Relaxed structures from a DFT study of interstitial H near the interface of ZrO2/SiO2 on Si(001)

They can include metastable forms and reference structures, such as a clean host or a free molecule. Learned potentials proposed many of the starting structures, and made any amorphous part.

A periodic cell (H5O130Si122Zr33, charge +1), relaxed in r2SCAN:
290
Lattice="10.8885 0 0 0 10.8885 0 1.0815 -0.3679 38.1182" pbc="T T T"
O 2.871 2.755 0.147
O 8.333 8.136 0.2
Si 4.049 3.881 0.309
Si 9.467 9.301 0.296
Si 1.609 1.764 0.45
Si 2.01 7.068 0.417
Si 4.109 9.402 0.431
Si 7.211 7.002 0.521
Si 7.526 1.829 0.6
Si 9.199 3.606 0.629
Si 2.842 0.074 1.629
Si 0.252 8.179 1.57
Si 8.495 0.049 1.744
Si 5.688 2.81 1.678
Si 3.047 5.485 1.749
Si 8.324 5.415 1.815
Si 5.645 8.225 1.765
Si 0.119 2.796 1.882
Si 4.286 1.402 2.996
Si 9.797 6.822 3.022
Si 1.547 9.56 3.021
Si 1.578 4.185 3.1
Si 7.047 9.6 3.073
Si 9.803 1.322 3.219
Si 6.945 4.133 3.179
Si 4.362 6.83 3.152
Si 5.644 0.056 4.408
Si 2.946 2.762 4.401
Si 2.93 8.217 4.406
Si 8.419 8.194 4.394
Si 0.277 -0.024 4.517
Si 8.367 2.736 4.46
Si 0.231 5.52 4.465
Si 5.666 5.493 4.558
Si 1.626 1.397 5.814
Si 7 1.393 5.802
Si 4.272 4.106 5.824
Si 9.751 4.118 5.796
Si 1.589 6.875 5.804
Si 7.077 6.862 5.83
Si 9.755 9.526 5.818
Si 4.302 9.568 5.785
Si 8.383 0.03 7.131
Si 2.97 0.041 7.185
Si 0.232 2.755 7.153
Si 5.655 2.754 7.163
Si 2.933 5.502 7.154
Si 8.413 5.475 7.188
Si 0.228 8.188 7.187
Si 5.68 8.217 7.16
Si 4.337 1.398 8.549
Si 9.737 1.389 8.502
Si 1.585 4.143 8.504
Si 7.018 4.107 8.522
Si 4.314 6.838 8.52
Si 1.592 9.554 8.53
Si 7.05 9.577 8.516
Si 9.769 6.834 8.559
Si 2.974 2.811 9.848
Si 5.719 0.04 9.894
Si 11.077 0.007 9.857
Si 8.364 2.732 9.879
Si 5.671 5.473 9.887
Si 11.129 5.469 9.902
Si 2.974 8.207 9.894
Si 8.392 8.214 9.887
Si 1.586 1.412 11.094
Si 9.711 4.116 11.207
Si 7.018 6.859 11.231
Si 4.387 9.555 11.241
Si 7.047 1.373 11.314
Si 4.333 4.124 11.287
Si 1.607 6.842 11.251
Si 9.723 9.563 11.293
Si 3.006 0.132 12.423
Si 11.072 2.679 12.45
Si 2.989 5.525 12.632
Si 8.388 5.525 12.571
Si 11.127 8.2 12.605
Si 8.347 -0.023 12.735
Si 5.69 2.748 12.67
Si 5.717 8.186 12.68
Si 1.535 4.063 13.729
Si 1.708 9.633 13.738
Si 4.301 1.349 13.985
Si 9.805 1.347 13.956
Si 7.054 4.17 13.97
Si 9.759 6.855 13.989
Si 4.3 6.889 14.092
Si 7.029 9.495 14.214
Si 2.614 2.547 15.097
Si 10.96 5.207 15.112
Si 0.588 0.192 15.165
Si 8.734 3.036 15.15
Si 3.314 8.756 15.192
Si 5.105 10.411 15.273
Si 5.911 5.724 15.356
Si 8.257 7.852 15.546
O 1.585 1.396 15.659
O 9.852 4.115 15.709
O 7.072 6.769 15.839
H 0.839 5.805 16.23
O 8.034 2.341 16.45
O 2.975 3.434 16.421
O 11.209 10.197 16.536
O 2.495 8.559 16.635
H 5.352 -0.07 16.688
O 5.283 5.201 16.771
O 8.906 8.065 17.067
Si 1.307 9.292 17.468
Si 7.876 2.651 18.013
Si 2.563 3.412 17.978
O 10.02 5.889 18.15
O 1.056 3.996 18.231
Si 5.338 4.552 18.233
O 11.278 8.199 18.226
O 6.439 3.362 18.265
Si 9.829 7.489 18.276
O 2.656 1.885 18.48
O 9.216 3.424 18.523
O 2.029 10.202 18.597
O 3.813 4.189 18.693
O 7.746 1.229 18.753
Si 10.464 4.454 18.77
Si 2.069 0.71 19.384
O 5.905 5.562 19.384
O 11.441 1.167 19.796
O 9.177 7.797 19.77
O 6.718 10.03 20.026
Si 7.629 0.488 20.157
O 10.584 4.605 20.374
O 9.16 0.128 20.614
O 2.975 0.545 20.722
Si 6.291 5.183 20.91
Si 10.497 0.908 21.062
O 7.726 4.531 21.222
O 6.963 1.4 21.33
Si 9.273 7.916 21.377
Zr 6.058 8.798 21.392
O 5.201 4.123 21.53
O 6.252 6.644 21.649
O 3.272 5.841 21.701
O 10.091 2.251 21.917
Zr 9.573 4.298 21.99
O 10.273 8.945 22.019
O 2.71 3.223 22.135
O 4.182 8.374 22.065
O 7.879 8.454 22.12
O 11.416 0.238 22.246
Si 3.795 4.403 22.243
O 9.351 6.496 22.185
O 1.643 7.855 22.215
Si 3.066 7.243 22.454
Zr 2.845 1.128 22.59
O 5.892 10.123 22.956
Zr 6.752 1.14 23.254
O 11.16 4.752 23.281
Zr 0.79 9.295 23.329
Zr 7.558 6.646 23.448
H 8.619 10.049 23.373
O 8.53 0.107 23.557
O 4.616 1.659 23.637
O 2.742 10.172 23.628
O 1.422 1.862 23.783
O 8.344 2.566 23.763
O 3.766 4.562 23.9
O 6.37 5.027 23.918
Zr 10.271 1.478 24.016
O 8.764 5.042 24.142
O 3.361 7.16 24.104
Zr 4.461 9.151 24.24
Zr 1.753 3.812 24.277
O 5.917 7.654 24.351
Zr 10.397 6.088 24.824
O 11.499 7.845 24.812
O 8.717 7.559 24.879
O 10.815 10.607 24.89
Zr 4.966 5.899 25.122
Zr 7.485 3.76 25.207
O 6.696 1.637 25.437
O 10.883 2.95 25.412
O 4.894 -0.245 25.635
O 1.314 5.416 25.578
Zr 4.562 2.161 25.712
O 2.702 2.887 25.92
O 5.493 3.905 26.018
O 3.608 8.642 26.116
Zr 2.078 7.253 26.221
O 6.732 6.132 26.449
O 8.46 9.887 26.433
O 3.705 5.969 26.67
O 9.77 6.046 26.724
Zr 6.706 -0.081 26.832
Zr 8.239 7.682 26.865
Zr 10.461 10.272 26.924
O 1.648 0.677 26.998
O 7.942 3.716 27.143
O 1.335 9.089 27.087
O 9.971 1.344 27.249
Zr 3.169 10.341 27.186
Zr 0.982 2.596 27.27
O 4.636 1.156 27.541
O 6.447 8.895 27.637
O 9.936 8.223 27.912
Zr 6.558 4.975 28.185
O 1.74 6.75 28.22
O 7.229 1.116 28.319
O 10.417 3.888 28.324
O 2.294 3.699 28.427
Zr 8.927 2.462 28.573
Zr 3.373 5.431 28.686
O 8.081 6.26 28.728
O 4.917 3.812 28.756
Zr 10.015 5.841 28.827
O 5.197 6.481 28.998
O 2.907 9.55 29.04
Zr 0.851 8.549 29.147
O 10.666 10.343 29.071
Zr 5.568 1.924 29.388
O 0.889 1.86 29.518
O 7.322 3.444 29.608
Zr 5.77 8.422 29.55
O 5.363 10.538 29.787
O 3.705 1.511 30.111
O 10.899 7.062 30.217
Zr 2.312 2.973 30.389
O 9.252 1.831 30.475
O 2.747 5.135 30.53
O 7.389 8.28 30.546
Zr 10.893 0.489 30.804
Zr 3.573 10.364 30.772
O 9.584 4.629 30.894
O 4.48 8.55 31.147
O 1.068 9.385 31.058
O 5.862 2.48 31.457
Zr 7.938 3.245 31.626
O 1.929 0.898 31.831
O 1.051 3.658 31.916
Si 10.585 4.516 32.148
Si 7.697 8.43 32.13
O 3.551 3.44 32.21
O 7.06 4.954 32.248
O 9.167 7.891 32.398
Zr 11.164 7.933 32.358
O 9.868 0.015 32.482
O 2.435 7.243 32.458
O 7.421 9.966 32.539
Si 4.835 2.621 32.715
Zr 2.535 5.207 32.691
O 11.236 5.863 32.745
O 7.848 1.703 32.848
O 6.512 7.59 32.943
O 3.179 9.872 32.941
O 4.231 1.152 33.091
Si 8.404 0.226 33.153
Si 2.721 0.514 33.226
O 4.73 5.954 33.19
Zr 4.081 7.99 33.23
O 9.743 3.653 33.275
Si 6.383 5.946 33.299
O 5.441 3.333 34.048
O 11.195 8.743 34.151
O 1.896 0.81 34.54
O 2.38 5.234 34.64
O 7.199 5.839 34.701
O 8.265 0.071 34.772
Si 9.976 3.474 34.941
O 3.386 7.625 35.056
O 11.502 2.921 35.269
O 8.78 2.534 35.444
O 9.238 7.501 35.431
O 3.479 2.572 35.516
O 9.64 4.947 35.498
Si 5.112 2.817 35.584
Si 10.728 8.173 35.591
O 6.196 1.585 35.714
Si 1.946 1.995 35.663
Si 8.48 6.087 35.685
Si 2.4 6.471 35.688
Si 7.811 1.264 35.773
O 11.787 7.008 35.956
O 5.447 3.829 36.814
O 10.794 9.268 36.81
O 1.862 1.306 37.121
O 2.84 5.894 37.133
O 7.853 6.029 37.177
O 8.162 0.815 37.269
H 5.835 9.598 37.331
H 10.761 3.652 37.413
O 4.112 7.891 38.07

A periodic cell (H5O130Si122Zr33, charge +1), relaxed in r2SCAN:
290
Lattice="10.8885 0 0 0 10.8885 0 1.0815 -0.3679 38.1182" pbc="T T T"
O 2.862 2.752 0.158
O 8.317 8.128 0.198
Si 4.044 3.873 0.32
Si 9.459 9.284 0.3
Si 1.992 7.051 0.423
Si 4.086 9.391 0.43
Si 1.598 1.763 0.455
Si 7.193 6.992 0.506
Si 7.516 1.813 0.58
Si 9.183 3.595 0.625
Si 2.821 0.064 1.63
Si 0.234 8.159 1.578
Si 8.477 0.036 1.738
Si 5.678 2.787 1.672
Si 8.299 5.402 1.807
Si 3.031 5.473 1.756
Si 5.626 8.212 1.756
Si 0.099 2.787 1.884
Si 4.266 1.389 2.994
Si 9.771 6.806 3.022
Si 1.525 9.548 3.021
Si 1.556 4.175 3.103
Si 7.024 9.588 3.066
Si 9.778 1.312 3.216
Si 6.924 4.118 3.175
Si 4.342 6.823 3.153
Si 5.62 0.04 4.405
Si 2.922 2.748 4.398
Si 2.906 8.205 4.407
Si 8.392 8.181 4.391
Si 0.249 -0.037 4.514
Si 8.342 2.722 4.46
Si 0.204 5.506 4.466
Si 5.641 5.479 4.553
Si 1.598 1.384 5.811
Si 6.972 1.379 5.801
Si 4.243 4.095 5.821
Si 9.724 4.105 5.798
Si 7.048 6.849 5.827
Si 1.56 6.864 5.803
Si 9.725 9.513 5.815
Si 4.275 9.556 5.786
Si 8.352 0.013 7.131
Si 2.939 0.028 7.183
Si 0.203 2.74 7.153
Si 5.625 2.742 7.159
Si 2.901 5.487 7.152
Si 8.381 5.462 7.186
Si 5.649 8.202 7.159
Si 11.083 8.175 7.184
Si 4.302 1.389 8.544
Si 9.702 1.376 8.501
Si 1.552 4.13 8.506
Si 6.983 4.096 8.519
Si 4.28 6.823 8.517
Si 1.557 9.542 8.525
Si 7.017 9.561 8.518
Si 9.734 6.822 8.556
Si 5.682 0.032 9.886
Si 11.04 -0.009 9.855
Si 8.328 2.721 9.876
Si 2.94 2.797 9.851
Si 5.634 5.458 9.887
Si 11.088 5.455 9.899
Si 2.934 8.191 9.886
Si 8.354 8.193 9.893
Si 1.545 1.399 11.091
Si 9.668 4.106 11.21
Si 1.566 6.827 11.245
Si 6.979 6.834 11.242
Si 4.347 9.545 11.222
Si 7.007 1.365 11.309
Si 4.298 4.112 11.292
Si 9.685 9.547 11.292
Si 2.963 0.111 12.41
Si 11.032 2.671 12.446
Si 2.944 5.513 12.629
Si 8.338 5.493 12.596
Si 11.084 8.179 12.604
Si 8.303 -0.033 12.725
Si 5.656 2.736 12.679
Si 5.67 8.184 12.663
Si 1.492 4.049 13.733
Si 1.663 9.619 13.73
Si 9.757 1.342 13.944
Si 4.256 1.328 13.967
Si 7.011 4.136 14.021
Si 9.71 6.841 13.993
Si 4.247 6.899 14.072
Si 6.979 9.491 14.198
Si 0.535 0.184 15.14
Si 2.576 2.519 15.086
Si 10.912 5.19 15.112
Si 8.701 2.99 15.207
Si 3.262 8.759 15.199
Si 5.853 5.742 15.335
Si 5.06 10.403 15.267
Si 8.202 7.862 15.534
O 1.539 1.376 15.651
O 9.819 4.091 15.731
O 7.026 6.768 15.83
H 0.808 5.805 16.207
O 2.974 3.376 16.417
O 8.09 2.243 16.533
O 11.129 10.188 16.503
O 2.441 8.588 16.648
H 5.316 -0.07 16.679
O 5.16 5.279 16.741
O 8.826 8.119 17.057
Si 1.232 9.315 17.458
Si 2.51 3.42 17.958
Si 7.832 2.682 18.059
O 6.387 3.416 18.13
O 1.001 4.031 18.128
O 9.942 5.932 18.064
Si 5.27 4.587 18.177
O 11.205 8.223 18.222
Si 9.751 7.527 18.257
O 2.544 1.923 18.54
O 9.16 3.491 18.551
O 1.91 10.251 18.587
O 3.757 4.208 18.669
Si 10.429 4.515 18.687
O 7.634 1.387 18.985
O 5.879 5.571 19.329
Si 1.961 0.73 19.422
O 9.101 7.796 19.76
O 11.343 1.183 19.888
O 6.649 10.094 20.083
Si 7.523 0.559 20.345
O 10.631 4.726 20.277
O 2.881 0.51 20.735
O 9.062 0.213 20.787
Si 6.239 5.163 20.854
Si 10.417 0.986 21.179
O 7.698 4.58 21.21
Zr 5.923 8.743 21.305
O 5.137 4.095 21.424
Si 9.191 7.972 21.368
O 6.891 1.352 21.614
O 3.126 5.781 21.622
O 6.14 6.598 21.623
Zr 9.62 4.388 21.872
O 10.045 2.358 22.008
O 4.024 8.283 21.962
O 10.195 9.03 21.956
O 2.656 3.172 22.087
Si 3.732 4.366 22.143
O 7.756 8.42 22.074
O 9.354 6.555 22.198
O 1.458 7.749 22.3
O 11.321 0.332 22.385
Si 2.919 7.168 22.413
Zr 2.807 1.086 22.615
O 5.611 10.069 22.791
O 11.181 4.765 23.185
Zr 0.668 9.297 23.345
Zr 7.474 6.542 23.37
Zr 6.474 0.924 23.499
O 2.617 10.091 23.563
O 4.487 1.665 23.703
O 3.77 4.559 23.794
O 1.538 1.859 23.945
O 6.338 4.945 23.936
O 8.751 4.888 24.015
O 3.278 7.098 24.049
O 8.357 2.122 24.054
Zr 10.354 1.57 24.188
Zr 1.789 3.865 24.238
Zr 4.34 9.053 24.16
O 5.843 7.574 24.271
H 7.857 9.556 24.489
Zr 10.373 6.084 24.646
O 7.455 10.408 24.71
O 8.639 7.457 24.81
O 11.354 7.943 24.898
O 10.545 10.591 24.927
Zr 4.899 5.838 25.117
Zr 7.416 3.629 25.172
O 1.296 5.53 25.418
O 4.788 -0.236 25.487
O 6.427 1.739 25.482
O 10.949 3.021 25.463
Zr 4.342 2.095 25.87
O 2.711 3.293 25.964
O 3.544 8.573 26.018
O 5.441 3.931 26.108
Zr 1.993 7.265 26.234
O 6.683 6.177 26.487
O 9.823 5.922 26.582
Zr 6.659 -0.116 26.721
O 3.653 6 26.662
O 2.411 0.952 26.776
Zr 8.38 7.342 26.852
O 8.352 9.463 26.938
Zr 10.33 10.062 27.008
O 7.982 3.664 27.064
O 10.204 1.211 27.238
O 1.382 9.248 27.151
Zr 3.461 10.201 27.222
Zr 1.155 2.558 27.279
O 4.89 1.077 27.593
O 5.591 9.342 27.701
O 10.174 7.929 27.958
Zr 6.566 4.871 28.142
O 7.39 1.047 28.219
O 1.785 6.744 28.23
O 10.502 3.84 28.295
Zr 9.01 2.393 28.482
O 2.337 3.719 28.47
Zr 3.459 5.436 28.685
O 8.214 6.094 28.664
O 4.96 3.8 28.808
Zr 10.179 5.808 28.852
O 5.271 6.485 28.973
O 3.039 9.514 29.138
O 10.612 10.234 29.101
Zr 0.965 8.53 29.199
Zr 5.71 1.809 29.426
O 1.041 1.753 29.454
O 7.396 3.356 29.553
Zr 5.651 8.464 29.562
O 5.492 -0.226 30.092
O 3.768 1.537 30.078
O 11.06 7.009 30.279
O 9.356 1.836 30.405
Zr 2.387 2.973 30.392
O 7.383 8.319 30.403
O 2.811 5.169 30.529
Zr 10.941 0.473 30.782
Zr 3.63 10.451 30.843
O 9.659 4.646 30.874
O 1.1 9.405 31.09
O 4.498 8.559 31.19
O 5.922 2.521 31.468
Zr 8.003 3.257 31.575
O 1.986 0.922 31.843
O 1.101 3.667 31.894
Si 7.737 8.448 31.989
Si 10.639 4.525 32.147
O 3.6 3.459 32.203
O 7.121 4.956 32.213
O 9.211 7.91 32.254
Zr 11.201 7.933 32.361
O 7.498 9.978 32.443
O 9.936 0.049 32.478
O 2.469 7.264 32.489
Si 4.888 2.649 32.714
Zr 2.581 5.225 32.678
O 7.918 1.714 32.788
O 11.279 5.86 32.78
O 6.588 7.6 32.845
O 3.222 9.9 32.985
Si 8.451 0.232 33.108
O 4.27 1.18 33.089
O 4.787 5.985 33.163
Si 6.441 5.974 33.241
Si 2.758 0.544 33.253
O 9.784 3.657 33.256
Zr 4.115 8.003 33.254
O 5.467 3.36 34.059
O 11.188 8.762 34.151
O 1.912 0.833 34.551
O 2.443 5.231 34.632
O 8.254 0.074 34.723
O 7.222 5.871 34.663
Si 9.993 3.479 34.924
O 3.427 7.621 35.08
O 11.521 2.946 35.271
O 8.803 2.523 35.412
O 9.256 7.501 35.424
O 3.498 2.583 35.524
O 9.64 4.945 35.488
Si 5.13 2.83 35.586
Si 10.746 8.17 35.586
Si 7.824 1.261 35.743
O 6.212 1.594 35.705
Si 1.96 2.02 35.671
Si 8.489 6.093 35.668
Si 2.429 6.463 35.685
O 11.811 7.002 35.924
O 5.457 3.827 36.831
O 10.81 9.249 36.819
O 1.859 1.323 37.123
O 2.83 5.876 37.139
O 8.18 0.805 37.238
O 7.847 6.03 37.154
H 5.808 9.587 37.327
H 10.747 3.643 37.41
O 4.087 7.881 38.078

A periodic cell (H5O130Si122Zr33, charge +1), relaxed in r2SCAN:
290
Lattice="10.8885 0 0 0 10.8885 0 1.0815 -0.3679 38.1182" pbc="T T T"
O 2.859 2.731 0.138
O 8.325 8.108 0.208
Si 4.036 3.857 0.303
Si 9.459 9.273 0.306
Si 1.598 1.736 0.434
Si 2.002 7.048 0.417
Si 4.102 9.38 0.434
Si 7.204 6.973 0.525
Si 7.515 1.801 0.594
Si 9.187 3.579 0.625
Si 2.83 0.051 1.628
Si 0.244 8.152 1.576
Si 8.482 0.024 1.746
Si 5.677 2.784 1.672
Si 3.036 5.46 1.747
Si 8.314 5.385 1.819
Si 5.635 8.198 1.765
Si 0.109 2.766 1.871
Si 4.275 1.378 2.994
Si 9.788 6.794 3.025
Si 1.538 9.536 3.024
Si 1.566 4.156 3.095
Si 7.035 9.573 3.074
Si 9.792 1.298 3.217
Si 6.932 4.104 3.181
Si 4.35 6.804 3.153
Si 5.632 0.03 4.408
Si 2.935 2.738 4.399
Si 2.92 8.191 4.41
Si 8.408 8.168 4.394
Si 8.356 2.708 4.464
Si 0.221 5.49 4.465
Si 0.264 10.84 4.519
Si 5.654 5.468 4.559
Si 1.615 1.373 5.815
Si 6.988 1.364 5.806
Si 4.258 4.081 5.825
Si 9.741 4.092 5.801
Si 1.576 6.846 5.807
Si 7.065 6.837 5.831
Si 4.292 9.544 5.789
Si 9.742 9.499 5.819
Si 8.369 -0.002 7.139
Si 2.959 0.019 7.186
Si 0.223 2.73 7.158
Si 5.645 2.731 7.163
Si 2.918 5.472 7.159
Si 8.402 5.451 7.189
Si 0.213 8.16 7.188
Si 5.67 8.193 7.164
Si 9.725 1.361 8.502
Si 1.571 4.116 8.52
Si 7.008 4.083 8.524
Si 4.303 6.809 8.518
Si 1.579 9.528 8.525
Si 7.037 9.547 8.532
Si 4.324 1.38 8.551
Si 9.754 6.808 8.565
Si 5.705 0.027 9.897
Si 11.066 -0.021 9.856
Si 8.357 2.708 9.878
Si 2.966 2.785 9.865
Si 5.658 5.447 9.889
Si 11.108 5.444 9.915
Si 2.96 8.18 9.883
Si 8.378 8.178 9.907
Si 1.572 1.38 11.101
Si 9.693 4.084 11.226
Si 1.596 6.821 11.248
Si 4.364 9.535 11.224
Si 7.039 1.362 11.317
Si 4.33 4.105 11.303
Si 7 6.814 11.252
Si 9.718 9.537 11.297
Si 2.979 0.086 12.429
Si 11.072 2.655 12.462
Si 2.977 5.514 12.636
Si 8.348 5.459 12.61
Si 11.122 8.174 12.611
Si 8.343 -0.035 12.726
Si 5.692 2.732 12.692
Si 5.692 8.182 12.658
Si 1.542 4.038 13.742
Si 1.683 9.609 13.779
Si 4.294 1.31 13.959
Si 9.8 1.326 13.963
Si 9.746 6.812 13.964
Si 7.026 4.12 14.076
Si 4.268 6.917 14.077
Si 7.014 9.486 14.18
Si 2.641 2.513 15.092
Si 10.953 5.18 15.105
Si 0.577 0.189 15.197
Si 8.749 2.97 15.229
Si 3.3 8.773 15.245
Si 5.11 10.402 15.271
Si 5.863 5.775 15.351
Si 8.25 7.852 15.479
O 1.585 1.394 15.661
O 9.868 4.08 15.74
O 7.073 6.772 15.815
H 0.866 5.813 16.178
O 3.089 3.331 16.434
O 8.204 2.193 16.572
O 11.215 10.248 16.601
H 5.38 -0.056 16.675
O 2.517 8.65 16.721
O 5.121 5.441 16.774
O 8.925 8.12 16.972
Si 1.303 9.353 17.552
O 6.478 3.567 17.931
Si 7.86 2.734 18.048
Si 2.6 3.388 17.969
O 10.031 5.912 17.974
O 1.069 3.974 18.082
Si 5.313 4.662 18.16
Si 9.809 7.505 18.186
O 11.252 8.23 18.246
O 2.657 1.908 18.597
O 9.207 3.499 18.587
Si 10.508 4.506 18.631
O 3.829 4.214 18.678
O 1.97 10.25 18.731
O 7.443 1.544 19.042
O 5.956 5.573 19.354
Si 2.053 0.76 19.533
O 9.05 7.712 19.642
O 11.442 1.254 19.946
O 6.623 10.128 20.069
O 10.758 4.786 20.206
Si 7.513 0.592 20.323
O 9.097 0.265 20.521
O 2.941 0.604 20.882
Si 6.312 5.25 20.888
Si 10.376 1.032 21.112
Si 9.266 8.006 21.217
O 7.803 4.801 21.344
Zr 5.942 8.853 21.39
O 5.281 4.144 21.503
O 6.159 6.694 21.633
O 10.402 9.023 21.56
O 7.056 1.259 21.721
O 3.276 5.792 21.736
Zr 9.819 4.479 21.843
O 10.012 2.433 21.919
O 4.064 8.319 21.973
O 7.869 8.495 22.004
O 9.505 6.643 22.14
O 2.847 3.181 22.212
Si 3.895 4.394 22.269
O 1.51 7.658 22.311
O 11.021 0.312 22.42
Si 3.003 7.2 22.466
O 5.313 10.354 22.66
Zr 3.154 1.099 22.771
O 11.333 4.812 23.193
Zr 7.666 6.508 23.208
Zr 11.515 9.244 23.2
O 2.506 10.02 23.356
Zr 6.57 0.886 23.619
O 4.88 1.996 23.695
O 1.614 1.825 23.819
O 3.864 4.62 23.923
O 8.892 4.829 23.961
O 6.473 5.053 23.955
Zr 10.429 1.552 24.062
O 8.408 1.992 24.093
O 3.395 7.23 24.128
O 5.975 7.768 24.109
Zr 4.269 9.313 24.211
Zr 1.868 3.835 24.261
H 6.517 8.44 24.592
Zr 10.415 6.038 24.796
O 8.617 7.386 24.808
O 11.421 7.862 24.802
O 10.626 10.615 24.843
O 6.273 10.111 24.959
Zr 7.53 3.624 25.137
Zr 5.038 5.946 25.14
O 3.737 0.295 25.185
O 10.995 3.099 25.353
O 1.372 5.492 25.545
O 6.581 1.676 25.648
Zr 4.541 2.209 25.865
O 2.719 3.031 26.009
O 5.587 4.029 26.049
O 3.706 8.75 26.14
Zr 2.115 7.309 26.16
O 6.646 6.315 26.47
O 3.738 6 26.635
O 8.599 9.732 26.614
O 9.771 6.008 26.676
Zr 6.81 -0.231 26.882
Zr 8.31 7.561 26.882
Zr 10.511 10.408 26.93
O 1.485 0.779 26.997
O 7.999 3.759 27.034
O 1.287 9.124 27.029
Zr 3.035 10.45 27.085
O 9.924 1.458 27.15
Zr 0.937 2.728 27.273
O 4.728 0.863 27.477
O 6.457 8.846 27.701
Zr 6.494 4.901 28.044
O 9.983 7.941 28.142
O 1.875 6.85 28.199
O 7.285 1.122 28.327
O 10.395 3.937 28.325
O 2.252 3.749 28.463
Zr 8.905 2.485 28.572
O 4.907 3.642 28.579
Zr 3.355 5.456 28.672
O 8.028 6.191 28.668
Zr 9.967 5.876 28.918
O 5.209 6.377 29.003
O 2.818 9.658 29.034
O 10.607 10.337 29.032
Zr 0.837 8.521 29.16
Zr 5.61 1.853 29.389
O 0.857 1.879 29.518
O 7.303 3.467 29.563
Zr 5.776 8.326 29.567
O 5.423 10.511 29.858
O 3.705 1.499 30.026
O 11.055 6.961 30.288
Zr 2.318 2.952 30.388
O 9.234 1.86 30.468
O 2.857 5.101 30.542
O 7.394 8.201 30.562
Zr 3.603 10.358 30.723
Zr 10.877 0.483 30.788
O 9.552 4.664 30.913
O 4.432 8.481 31.092
O 0.946 9.383 31.066
O 5.834 2.504 31.424
Zr 7.915 3.253 31.608
O 1.937 0.892 31.79
O 1.036 3.682 31.873
Si 7.699 8.407 32.141
O 3.506 3.384 32.247
Si 10.566 4.518 32.159
O 7.056 4.954 32.255
O 9.167 7.863 32.406
Zr 11.166 7.907 32.376
O 9.857 0.072 32.48
O 2.415 7.218 32.461
O 7.435 9.955 32.504
Si 4.825 2.597 32.708
Zr 2.517 5.183 32.69
O 7.794 1.703 32.824
O 11.217 5.835 32.812
O 3.163 9.846 32.895
O 6.501 7.591 32.962
Si 8.383 0.238 33.133
O 4.25 1.108 33.053
Si 2.726 0.493 33.185
O 4.725 5.941 33.184
Zr 4.066 7.972 33.211
O 9.734 3.616 33.262
Si 6.373 5.941 33.307
O 5.438 3.305 34.039
O 11.184 8.745 34.163
O 1.905 0.794 34.502
O 2.402 5.212 34.641
O 8.238 0.063 34.749
O 7.19 5.828 34.708
Si 9.968 3.447 34.929
O 3.387 7.614 35.043
O 11.495 2.892 35.254
O 8.77 2.512 35.437
O 9.239 7.477 35.44
O 3.474 2.548 35.503
O 9.634 4.921 35.485
Si 1.943 1.966 35.641
Si 5.104 2.799 35.577
Si 10.727 8.155 35.596
O 6.185 1.567 35.719
Si 8.479 6.064 35.687
Si 2.407 6.456 35.681
Si 7.798 1.245 35.768
O 11.791 6.988 35.944
O 5.433 3.812 36.809
O 10.793 9.241 36.822
O 1.86 1.273 37.099
O 2.84 5.88 37.13
O 7.856 5.996 37.179
O 8.159 0.787 37.26
H 5.83 9.578 37.336
H 10.745 3.627 37.407
O 4.103 7.873 38.072
